Relaxed structures from a DFT study of a recoiling N atom in Si3N4; β-Si3N4 structure, on a threefold axis, bonded to 3 Si, 182-atom cell at 0 K, towards that neighbour, 3° from pointing at a bonded neighbour, 87° from the c axis, on a line that passes 0.1 Å from the Si atom 1.7 Å ahead

They can include metastable forms, forms that only their symmetry keeps from distorting, and reference structures, such as a clean host or a free molecule. Many lattices were held, and may come from another functional. Learned potentials proposed many of the starting structures, and made any amorphous part.

A supercell after a recoil (104 N and 78 Si atoms), relaxed in r2SCAN:
182
Lattice="11.4032 6.5836 0 11.4032 -6.5836 2.9051 7.6021 0 -11.6204" pbc="T T T"
Si 10.019 1.02 -10.885
Si 12.98 1.406 -10.887
N 16.221 2.031 -10.884
N 11.382 2.081 -10.878
Si 18.796 3.79 -10.887
N 20.383 4.495 -10.888
N 21.449 1.934 -9.482
Si 23.047 2.577 -9.454
N 11.432 -2.297 -9.437
N 14.216 -2.288 -9.424
N 19.049 -2.308 -9.351
Si 17.441 -1.657 -9.377
Si 9.831 -1.643 -9.438
Si 12.813 -1.263 -9.429
Si 20.43 -1.245 -9.441
N 10.006 0.077 -9.437
N 17.623 0.074 -9.42
N 13.819 1.849 -9.435
Si 15.41 2.528 -9.433
N 15.179 4.237 -9.434
N 17.985 4.303 -9.437
Si 16.556 5.279 -9.436
N 20.613 -0.222 -8.053
Si 16.754 -5.268 -8.002
N 15.18 -4.561 -7.987
N 20.004 -4.571 -7.971
Si 15.003 -2.842 -7.98
Si 22.537 -2.791 -7.981
N 16.632 -2.259 -7.967
N 24.136 -2.099 -7.981
N 27.955 -0.39 -8.005
N 12.833 -0.316 -7.979
Si 10.02 1.024 -7.989
Si 25.196 1.002 -7.985
Si 17.682 1.073 -8.008
Si 12.982 1.41 -7.984
Si 20.645 1.496 -8.018
N 16.238 2.035 -7.979
N 11.384 2.084 -8.002
N 19.044 2.133 -8.037
N 23.822 2.057 -7.988
Si 18.809 3.832 -7.984
N 20.396 4.523 -7.978
N 16.555 6.195 -7.961
N 17.584 -4.964 -6.528
Si 19.131 -4.147 -6.53
Si 17.646 -2.352 -6.532
N 11.429 -2.293 -6.528
N 14.199 -2.32 -6.534
N 21.637 -2.285 -6.536
Si 24.99 -1.666 -6.534
Si 9.837 -1.625 -6.526
Si 12.819 -1.27 -6.532
N 18.622 -1.019 -6.534
Si 20.397 -1.015 -6.535
N 10.015 0.094 -6.529
N 25.16 0.058 -6.531
N 17.809 0.195 -6.531
N 13.828 1.852 -6.537
N 21.434 1.935 -6.53
Si 15.419 2.532 -6.533
Si 23.037 2.58 -6.529
N 15.183 4.24 -6.523
N 17.996 4.295 -6.519
Si 13.59 4.923 -6.536
Si 16.564 5.274 -6.51
Si 16.755 -5.267 -5.054
N 15.18 -4.561 -5.076
N 20.002 -4.572 -5.087
Si 15.004 -2.843 -5.086
Si 22.538 -2.789 -5.09
N 16.632 -2.258 -5.098
N 9 -2.059 -5.07
N 24.136 -2.097 -5.088
N 5.198 -0.342 -5.07
N 12.848 -0.323 -5.082
Si 10.028 1.036 -5.077
Si 25.196 1.003 -5.078
Si 17.686 1.072 -5.054
Si 13.004 1.399 -5.082
N 16.246 2.039 -5.091
N 8.623 2.053 -5.086
N 11.412 2.068 -5.078
N 23.822 2.059 -5.071
Si 11.195 3.778 -5.073
Si 18.819 3.83 -5.062
N 12.775 4.482 -5.072
N 20.614 -0.225 -5.016
Si 20.649 1.493 -5.042
N 19.05 2.13 -5.017
N 19.045 -2.309 -3.713
Si 17.439 -1.656 -3.685
N 17.638 -4.774 -3.632
Si 11.644 -4.003 -3.604
Si 19.218 -4.042 -3.64
N 11.435 -2.293 -3.616
N 14.217 -2.296 -3.641
N 21.783 -2.315 -3.613
Si 9.837 -1.632 -3.611
Si 5.186 -1.279 -3.612
Si 12.821 -1.266 -3.631
Si 20.426 -1.248 -3.63
N 10.005 0.092 -3.621
N 17.625 0.074 -3.641
N 25.172 0.065 -3.62
N 6.237 1.833 -3.626
N 13.845 1.85 -3.635
N 21.453 1.929 -3.578
Si 7.819 2.543 -3.629
Si 15.432 2.543 -3.635
N 10.389 4.277 -3.622
N 15.214 4.258 -3.624
N 18.003 4.307 -3.609
Si 13.62 4.935 -3.626
Si 13.831 -5.559 -2.171
Si 16.805 -5.203 -2.172
N 12.446 -4.518 -2.158
N 15.217 -4.521 -2.181
Si 7.41 -2.791 -2.161
Si 15.023 -2.801 -2.19
N 8.997 -2.088 -2.159
N 16.61 -2.097 -2.206
N 5.214 -0.332 -2.163
N 12.844 -0.323 -2.179
N 20.437 -0.318 -2.169
Si 10.033 1.033 -2.169
Si 17.641 1.022 -2.176
Si 5.395 1.389 -2.174
Si 13.011 1.401 -2.182
Si 20.614 1.413 -2.155
N 8.624 2.044 -2.171
N 16.24 2.046 -2.184
N 11.416 2.07 -2.175
N 19.016 2.072 -2.157
Si 11.201 3.783 -2.171
N 12.784 4.489 -2.171
N 13.796 -6.507 -0.717
N 10.048 -4.74 -0.701
Si 11.631 -4.029 -0.705
N 6.609 -2.29 -0.704
N 11.426 -2.311 -0.697
N 14.207 -2.3 -0.74
N 19.015 -2.323 -0.746
Si 9.83 -1.642 -0.7
Si 17.423 -1.648 -0.741
Si 5.199 -1.277 -0.71
Si 12.81 -1.272 -0.727
Si 20.395 -1.282 -0.728
N 2.403 0.077 -0.719
N 10.007 0.081 -0.717
N 17.604 0.076 -0.725
N 6.218 1.841 -0.718
N 13.846 1.859 -0.736
Si 7.806 2.529 -0.719
Si 15.434 2.552 -0.731
N 10.381 4.273 -0.723
N 15.22 4.266 -0.719
Si 13.624 4.936 -0.72
Si 13.826 -5.558 0.736
N 12.43 -4.528 0.749
N 15.208 -4.522 0.725
Si 7.423 -2.798 0.746
Si 15 -2.808 0.715
N 16.582 -2.107 0.71
N 5.222 -0.32 0.736
N 12.842 -0.313 0.719
N 20.407 -0.345 0.729
Si 10.032 1.021 0.736
Si 17.636 1.024 0.73
Si 13.008 1.418 0.716
Si 20.61 1.38 0.741
N 11.406 2.072 0.725
N 16.248 2.061 0.72
N 19.021 2.064 0.742
N 9.012 -2.096 0.762
N 10.039 -4.774 2.2
Si 11.617 -4.041 2.204
N 14.185 -2.312 2.16
N 18.981 -2.346 2.174
Si 17.389 -1.662 2.179
Si 20.365 -1.317 2.168
N 17.569 0.063 2.177

A supercell after a recoil (104 N and 78 Si atoms), relaxed in r2SCAN:
182
Lattice="11.4032 6.5836 0 11.4032 -6.5836 2.9051 7.6021 0 -11.6204" pbc="T T T"
Si 17.968 3.362 -10.954
Si 10.035 1.157 -10.915
Si 13.051 1.428 -10.885
N 11.502 2.117 -10.904
N 16.423 2.269 -10.922
N 20.555 4.414 -10.669
N 11.626 -2.251 -9.451
N 19.05 -2.329 -9.48
Si 17.444 -1.815 -9.453
N 17.337 -0.046 -9.464
N 10.153 0.258 -9.45
Si 15.404 2.716 -9.464
N 15.194 4.383 -9.465
N 14.364 -2.235 -9.425
Si 10.147 -1.377 -9.443
Si 20.399 -1.304 -9.432
Si 12.988 -1.214 -9.425
N 13.958 1.837 -9.426
N 21.357 2.011 -9.438
Si 23.11 2.626 -9.432
N 17.877 4.185 -9.436
Si 16.576 5.431 -9.428
Si 20.09 3.427 -9.251
N 19.238 2.305 -8.201
N 20.186 -4.396 -8.106
N 16.435 2.292 -8.094
N 20.657 4.566 -8.125
Si 16.857 -5.088 -7.977
N 15.216 -4.511 -8.024
Si 15.089 -2.799 -7.952
Si 22.556 -2.785 -7.962
N 24.16 -2.053 -7.962
N 20.295 -0.375 -7.968
N 12.922 -0.291 -7.971
N 28.097 -0.253 -7.974
Si 16.809 0.531 -7.958
Si 25.254 1.049 -7.982
Si 10.009 1.159 -7.967
Si 13.011 1.441 -7.963
N 23.821 2.035 -7.994
N 11.464 2.125 -7.991
N 16.666 6.302 -7.971
N 16.751 -2.255 -7.946
Si 20.601 1.296 -7.903
Si 17.909 3.263 -7.921
N 15.73 0.332 -6.671
Si 9.89 -1.618 -6.576
N 17.538 -4.458 -6.518
Si 17.771 -2.666 -6.495
N 11.474 -2.325 -6.524
N 14.233 -2.33 -6.529
N 21.725 -2.255 -6.527
Si 24.965 -1.573 -6.519
Si 20.155 -1.445 -6.507
Si 12.861 -1.27 -6.528
N 10.078 0.086 -6.546
N 25.216 0.125 -6.525
N 17.455 0.207 -6.459
N 21.481 1.777 -6.52
N 13.761 1.953 -6.507
Si 23.053 2.545 -6.517
N 15.222 4.175 -6.544
N 17.903 4.221 -6.532
Si 13.642 4.882 -6.518
Si 16.524 5.308 -6.509
Si 15.444 2.305 -6.444
Si 16.844 -5.111 -5.061
Si 15.068 -2.8 -5.08
Si 22.559 -2.77 -5.081
N 16.726 -2.257 -5.089
N 9.002 -2.087 -5.145
N 24.167 -2.058 -5.081
N 20.305 -0.381 -5.092
N 5.221 -0.332 -5.066
N 12.843 -0.319 -5.075
Si 10.02 1.035 -5.101
Si 20.612 1.329 -5.079
Si 12.982 1.41 -5.065
N 23.844 2.031 -5.072
N 19.052 2.069 -5.129
Si 11.215 3.802 -5.066
Si 18.825 3.786 -5.121
N 15.21 -4.518 -5.029
N 20.142 -4.419 -4.975
Si 25.256 1.029 -5.045
Si 17.642 1.072 -5.009
N 8.627 2.042 -5.044
N 11.397 2.081 -5.043
N 16.309 2.164 -4.953
N 12.806 4.483 -5.038
Si 19.276 -4.053 -3.655
Si 9.835 -1.656 -3.672
N 17.663 -4.736 -3.592
Si 11.629 -4.056 -3.634
N 11.429 -2.333 -3.641
N 14.25 -2.266 -3.635
N 19.03 -2.322 -3.606
N 21.834 -2.233 -3.598
Si 17.455 -1.66 -3.648
Si 5.21 -1.277 -3.614
Si 12.819 -1.287 -3.64
Si 20.39 -1.292 -3.613
N 25.249 0.042 -3.611
N 10.005 0.068 -3.635
N 17.59 0.075 -3.601
N 6.241 1.846 -3.606
N 21.451 1.8 -3.641
N 13.841 1.863 -3.614
Si 7.825 2.547 -3.64
Si 15.426 2.588 -3.57
N 10.416 4.299 -3.602
N 15.215 4.291 -3.557
N 18.028 4.297 -3.649
Si 13.621 4.947 -3.576
Si 13.854 -5.577 -2.162
Si 16.822 -5.185 -2.168
N 12.448 -4.555 -2.197
Si 7.408 -2.81 -2.197
Si 15.036 -2.802 -2.178
N 9.006 -2.135 -2.218
N 16.613 -2.098 -2.173
N 5.258 -0.329 -2.155
N 12.827 -0.334 -2.174
N 20.416 -0.333 -2.162
Si 10.024 1.01 -2.196
Si 17.628 1.014 -2.155
Si 5.415 1.395 -2.16
Si 13.005 1.389 -2.186
Si 20.604 1.383 -2.182
N 8.651 2.064 -2.181
N 19.009 2.058 -2.192
Si 11.207 3.781 -2.156
N 15.223 -4.52 -2.15
N 16.232 2.048 -2.131
N 11.404 2.055 -2.122
N 12.783 4.478 -2.098
Si 9.845 -1.725 -0.768
Si 7.824 2.626 -0.8
N 13.813 -6.508 -0.697
N 10.044 -4.729 -0.747
Si 11.648 -4.066 -0.744
N 6.614 -2.308 -0.727
N 11.447 -2.337 -0.75
N 14.226 -2.296 -0.72
N 19.03 -2.32 -0.691
Si 17.436 -1.655 -0.72
Si 5.215 -1.274 -0.706
Si 12.821 -1.305 -0.739
Si 20.409 -1.278 -0.718
N 2.44 0.039 -0.679
N 9.942 0.028 -0.735
N 17.602 0.071 -0.703
N 6.307 1.856 -0.711
N 13.836 1.855 -0.722
Si 15.441 2.555 -0.699
N 10.306 4.27 -0.738
N 15.236 4.259 -0.676
Si 13.623 4.907 -0.622
N 12.44 -4.557 0.684
Si 7.439 -2.821 0.709
Si 15.017 -2.806 0.741
N 9.044 -2.207 0.678
N 16.605 -2.107 0.74
N 5.334 -0.297 0.731
N 12.818 -0.334 0.732
N 20.44 -0.298 0.72
Si 9.991 0.86 0.739
Si 17.649 1.013 0.739
Si 13.007 1.351 0.67
Si 20.632 1.428 0.722
N 19.016 2.056 0.718
Si 13.831 -5.577 0.769
N 15.223 -4.525 0.771
N 11.36 1.976 0.751
N 16.225 2.021 0.754
N 10.065 -4.706 2.16
Si 11.704 -4.068 2.197
N 19.009 -2.262 2.21
N 14.238 -2.227 2.173
Si 17.388 -1.624 2.204
Si 20.367 -1.183 2.176
N 17.615 0.086 2.196

A supercell after a recoil (104 N and 78 Si atoms), relaxed in r2SCAN:
182
Lattice="11.4032 6.5836 0 11.4032 -6.5836 2.9051 7.6021 0 -11.6204" pbc="T T T"
Si 10.048 1.16 -10.912
Si 13.04 1.434 -10.895
N 11.501 2.138 -10.92
N 16.403 2.25 -10.913
N 20.492 4.509 -10.636
Si 17.465 -1.833 -9.561
N 17.286 -0.097 -9.564
N 17.888 4.255 -9.603
N 19.068 -2.326 -9.475
Si 20.435 -1.283 -9.461
N 10.242 0.258 -9.457
N 21.519 1.788 -9.475
Si 16.603 5.414 -9.463
N 11.61 -2.282 -9.42
N 14.36 -2.193 -9.439
Si 10.166 -1.397 -9.433
Si 12.95 -1.215 -9.436
N 13.942 1.839 -9.44
Si 23.067 2.567 -9.433
Si 15.431 2.651 -9.411
N 15.231 4.341 -9.43
Si 19.546 4.029 -9.179
N 19.346 2.51 -8.419
N 20.161 -4.436 -8.091
N 9.154 -1.781 -8.093
Si 16.851 -5.058 -7.987
N 15.23 -4.427 -8.02
Si 22.574 -2.767 -7.975
Si 15.064 -2.721 -7.957
N 24.175 -2.037 -7.955
N 20.428 -0.363 -8.021
N 12.931 -0.29 -7.974
N 28.062 -0.212 -7.996
Si 25.266 1.096 -7.971
Si 10.043 1.161 -7.976
Si 13.032 1.437 -7.978
Si 20.607 1.373 -8.021
N 11.495 2.144 -7.976
N 23.841 2.073 -7.968
N 16.75 6.304 -8.005
N 16.718 -1.948 -7.93
Si 16.975 0.128 -7.894
N 16.271 2.054 -7.94
Si 17.985 2.558 -7.453
N 18.344 0.885 -7.129
Si 9.854 -1.55 -6.561
Si 20.224 -1.364 -6.558
N 15.2 4.3 -6.562
Si 16.624 5.294 -6.565
N 17.519 -4.371 -6.545
N 11.427 -2.3 -6.537
N 21.74 -2.254 -6.537
N 14.255 -2.236 -6.515
Si 25.007 -1.575 -6.522
Si 12.814 -1.255 -6.526
N 10.134 0.134 -6.52
N 25.261 0.134 -6.528
N 21.408 1.84 -6.545
N 13.854 1.854 -6.504
Si 23 2.562 -6.534
N 17.854 4.024 -6.505
Si 13.598 4.982 -6.528
Si 17.818 -2.585 -6.441
Si 15.37 2.601 -6.43
N 17.439 0.027 -6.239
Si 16.853 -5.086 -5.085
Si 15.062 -2.786 -5.066
Si 22.573 -2.757 -5.094
N 16.711 -2.23 -5.058
N 8.959 -2.046 -5.145
N 24.179 -2.033 -5.086
N 20.322 -0.36 -5.109
N 5.285 -0.348 -5.11
N 12.842 -0.311 -5.068
Si 10.039 1.076 -5.095
Si 25.24 1.064 -5.067
Si 12.992 1.411 -5.054
Si 20.574 1.352 -5.101
N 11.424 2.114 -5.057
N 23.822 2.058 -5.094
Si 11.217 3.827 -5.087
Si 18.808 3.788 -5.062
N 12.81 4.511 -5.056
N 15.21 -4.503 -5.046
N 20.152 -4.442 -4.985
N 8.636 2.071 -5.048
N 16.192 2.098 -4.999
N 18.99 2.073 -4.984
Si 17.564 1.055 -4.884
Si 19.292 -4.046 -3.67
N 11.412 -2.316 -3.654
Si 9.818 -1.632 -3.682
N 21.43 1.821 -3.657
N 17.668 -4.715 -3.613
Si 11.608 -4.041 -3.646
N 14.241 -2.262 -3.626
N 19.034 -2.311 -3.628
N 21.839 -2.216 -3.62
Si 17.451 -1.664 -3.606
Si 5.198 -1.266 -3.628
Si 12.807 -1.278 -3.632
Si 20.394 -1.275 -3.636
N 10 0.09 -3.648
N 25.219 0.105 -3.624
N 6.246 1.847 -3.622
N 13.82 1.872 -3.598
Si 7.824 2.564 -3.642
Si 15.392 2.588 -3.554
N 10.413 4.321 -3.636
N 15.204 4.295 -3.584
N 17.992 4.294 -3.622
Si 13.611 4.968 -3.577
N 17.542 0.073 -3.503
Si 13.843 -5.543 -2.165
Si 16.834 -5.185 -2.189
N 12.437 -4.532 -2.207
N 15.231 -4.519 -2.163
Si 7.386 -2.803 -2.181
Si 15.031 -2.801 -2.168
N 8.985 -2.138 -2.248
N 5.235 -0.321 -2.172
N 12.818 -0.325 -2.176
N 20.406 -0.318 -2.183
Si 10.008 1.021 -2.206
Si 5.413 1.4 -2.175
Si 12.985 1.4 -2.163
Si 20.593 1.397 -2.192
N 8.637 2.081 -2.18
N 11.387 2.068 -2.158
Si 11.193 3.791 -2.189
N 16.613 -2.113 -2.146
Si 17.61 1.035 -2.088
N 16.22 2.078 -2.125
N 18.994 2.067 -2.146
N 12.762 4.507 -2.105
N 11.435 -2.333 -0.767
Si 9.832 -1.729 -0.81
N 9.904 0.012 -0.78
N 21.444 1.859 -0.759
Si 7.807 2.637 -0.792
N 10.271 4.26 -0.798
N 13.816 -6.491 -0.712
Si 11.638 -4.055 -0.748
N 6.586 -2.286 -0.727
N 14.216 -2.294 -0.722
N 19.03 -2.301 -0.694
Si 17.434 -1.647 -0.699
Si 5.176 -1.26 -0.713
Si 12.808 -1.291 -0.738
Si 20.407 -1.256 -0.732
N 2.448 0.064 -0.693
N 17.588 0.076 -0.666
N 6.297 1.856 -0.721
N 13.82 1.871 -0.716
Si 15.414 2.578 -0.684
N 15.19 4.282 -0.665
Si 13.575 4.945 -0.604
N 9.034 -2.259 0.62
Si 10.327 3.311 0.585
N 12.431 -4.555 0.68
N 15.227 -4.517 0.745
Si 7.41 -2.818 0.697
Si 15.022 -2.804 0.733
N 5.304 -0.291 0.724
N 12.784 -0.33 0.707
N 20.447 -0.272 0.708
Si 9.996 0.842 0.694
Si 13.01 1.386 0.718
Si 20.622 1.456 0.712
N 11.327 1.939 0.662
N 16.263 2.083 0.738
N 19.007 2.066 0.73
Si 13.833 -5.562 0.761
N 16.606 -2.097 0.754
Si 17.636 1.037 0.759
N 10.039 -4.627 2.157
Si 11.716 -4.062 2.204
N 14.243 -2.251 2.156
N 19.002 -2.244 2.215
Si 17.388 -1.596 2.213
Si 20.363 -1.166 2.159
N 17.615 0.118 2.216
